At the HSE06, as a correction to r2SCAN+rVV10 level, a (110) slab of inverse spinel Fe2NiO4 (Imma, No. 74) shows an ionisation energy by HSE06 of 6.34 eV and an electron affinity by HSE06 at the most stable face of 3.81 eV.
According to HSE06, as a correction to r2SCAN+rVV10, a (10-11) slab of trigonal Zn2CaAs2 (P-3m1, No. 164) (remark: about 0.4 eV more on a face of like energy) has an ionisation energy by HSE06 of 3.99 eV and an electron affinity by HSE06 at the most stable face of 2.71 eV.
At the HSE06, as a correction to r2SCAN+rVV10 level, the (010) surface of CuMnGaS3 (Cm) shows an ionisation energy by HSE06 of 5.85 eV and an electron affinity by HSE06 of 3.76 eV.
At the HSE06, as a correction to r2SCAN+rVV10 level, a (110) slab of tetragonal Sn2TiO4 (P4_2/mbc, No. 135) shows an ionisation energy by HSE06 of 4.87 eV and an electron affinity by HSE06 at the most stable face of 2.95 eV.
At the HSE06, as a correction to r2SCAN+rVV10 level, a (100) slab of cubic Si3As4 (P-43m, No. 215) shows an ionisation energy by HSE06 of 5.27 eV and an electron affinity by HSE06 of 4.38 eV.
At the HSE06, as a correction to r2SCAN+rVV10 level, a (11-20) slab of rhombohedral Al4C3 shows an ionisation energy by HSE06 of 5.00 eV and an electron affinity by HSE06 of 2.84 eV.
According to HSE06, as a correction to r2SCAN+rVV10, a (010) slab of orthorhombic Li3SbS4 (Pmn2_1, No. 31) has an ionisation energy by HSE06 of 6.91 eV and an electron affinity by HSE06 at the most stable face of 3.57 eV.
According to HSE06, as a correction to r2SCAN+rVV10, the (010) surface of HfGeTe4 (Cmc21) has an ionisation energy by HSE06 of 4.66 eV and an electron affinity by HSE06 at the most stable face of 4.06 eV.
According to HSE06, as a correction to r2SCAN, a (11-1) slab of α-VAg3O4 (atoms: as cut, against: SiC) has an ionisation energy by HSE06 of 5.93 eV and an electron affinity by HSE06 of 3.58 eV.
According to HSE06, as a correction to r2SCAN+rVV10, the (010) surface of Rb2KAlP2 (Ibam) has an ionisation energy by HSE06 of 1.89 eV and an electron affinity by HSE06 at the most stable face of 0.25 eV.
According to HSE06, as a correction to r2SCAN+rVV10, a (110) slab of orthorhombic TaCu3Te2Se2 (Cmm2, No. 35) has an ionisation energy by HSE06 of 4.70 eV and an electron affinity by HSE06 at the most stable face of 2.92 eV.
According to HSE06, as a correction to r2SCAN+rVV10, a (010) slab of monoclinic Cu2SiTe3 (Cc, No. 9) (remark: a learned potential puts a cut that couldn't be used 0.06 J/m² lower) has an ionisation energy by HSE06 of 4.92 eV and an electron affinity by HSE06 of 4.04 eV.